Simulation summary

crystal & symmetry & system & theory & result \\
\hline
orthorhombic Au3Cu & Pmmn & - & LDA & density of states within about 0.2 eV of the Fermi level 0.302 states/eV per atom \\
CsRbK2Pt2Te4 & C2 & +1% biaxial strain in the (010) plane & r²SCAN & energy relative to the unstrained cell 1.472 meV/atom; mean in-plane stress, positive in tension 0.663 GPa \\